Lu2Sc3O7 (C2/m), (20-3) surface | DFT (r2SCAN) | surface energy γ 1.37 J/m²
TaPd2(110) (I4/mmm, no. 139) | DFT (r2SCAN) | surface energy γ 2.01 J/m²
Zr2Ir (I4/mcm), (301) surface | DFT (r2SCAN) | surface energy γ 2.04 J/m²
CsPa3O2N4(0001) (P-3m1, no. 164) | r²SCAN+rVV10 (remark: may be polar) | surface energy γ 1.11 J/m²
MgAl2GeSb4 (I-42m), (103) surface | r²SCAN+rVV10 | surface energy γ 0.72 J/m²
Mg15PtO16(101) (P42/mmc, no. 131) | DFT (r2SCAN) (remark: perhaps lowered by a distortion) | surface energy γ 0.18 J/m²
Mo3Ge2Si4(130) (Immm, no. 71) | DFT (r2SCAN) | surface energy γ 2.14 J/m²
Hf2Cu2Ga3(150) (Cmcm, no. 63) | DFT (r2SCAN) | surface energy γ 1.78 J/m²
BeGaAlGeN4(010) (Pc, no. 7) | DFT (r2SCAN) | surface energy γ 1.57 J/m²
Rh2FeGa(331) (Fm-3m, no. 225) | DFT (r2SCAN) | surface energy γ 2.06 J/m²
LuTa3ReOs3 (R-3m), (10-11) surface | DFT (r2SCAN) | surface energy γ 2.51 J/m²
K2Ag (P63/mmc), (11-21) surface | r²SCAN+rVV10 | surface energy γ 0.01 J/m²
MgRhSn2 (Pnma), (101) surface | DFT (r2SCAN) | surface energy γ 0.62 J/m²
La4O5Te(001) (I-4m2, no. 119) | DFT (r2SCAN) (remark: may be polar) | surface energy γ 1.63 J/m²
Pt3GeO8(20-1) (C2/m, no. 12) | DFT (r2SCAN) | surface energy γ 1.63 J/m²
Na2Sn(PO4)2(0001) (P-3, no. 147) | DFT (r2SCAN) | surface energy γ 0.36 J/m²
CsRbPdGe2 (P-1), (011) surface | r²SCAN+rVV10 | surface energy γ 0.31 J/m²
Ag4GaTa3O12 (R-3), (3-1-21) surface | DFT (r2SCAN) | surface energy γ 1.04 J/m²
aluminum arsenide(110) | DFT (r2SCAN) | surface energy γ 0.86 J/m²
potassium nitrate(100) (Pmmn, no. 59) | r²SCAN+rVV10 | surface energy γ 0.23 J/m²
ZnBeTe2(100) (Cmmm, no. 65) | DFT (r2SCAN) | surface energy γ 0.29 J/m²
Ba2Ta2O7(010) (Cmcm, no. 63) | r²SCAN+rVV10 | surface energy γ 0.51 J/m²
scandium aluminate perovskite(100) | DFT (r2SCAN) | surface energy γ 1.82 J/m²
Y2Ni2O7(211) (Fd-3m, no. 227), spin polarization neglected | DFT (r2SCAN) | surface energy γ 1.65 J/m²
NiIn3(11-20) (P-3m1, no. 164), spin polarization neglected | RPBE | surface energy γ 0.50 J/m²
Na2BeSiSe4(011) (C2, no. 5) | DFT (r2SCAN) (remark: perhaps lowered by a distortion) | surface energy γ 0.39 J/m²
CuGa15As15I (Cm), (110) surface | DFT (r2SCAN) | surface energy γ 0.56 J/m²
YOsIr(01-18) (R-3m, no. 166) | DFT (r2SCAN) | surface energy γ 2.17 J/m²
SmBe2Si2(105) (I4/mmm, no. 139) | DFT (r2SCAN) | surface energy γ 1.03 J/m²
TiGeSe3(010) (Fddd, no. 70) | r²SCAN+rVV10 | surface energy γ 0.34 J/m²
Th3Ni3Sb4(411) (I-43d, no. 220), spin polarization neglected | DFT (r2SCAN) (remark: may be polar) | surface energy γ 1.41 J/m²
YPd(310) (Pnma, no. 62) | DFT (r2SCAN) | surface energy γ 1.18 J/m²